compound & space group & system & theory & remark & unstable stacking fault energy γ$_{usf}$ with relaxation only normal to the slip plane [mJ/m²] \\
\hline
SiC & P6$_3$mc & 1/3[2-1-10](0001) slip, 4H polytype, in the shuffle set, with 2×10²⁰ free holes per cm³ & PBEsol on r²SCAN geometries & not checked against measurements & 3861 \\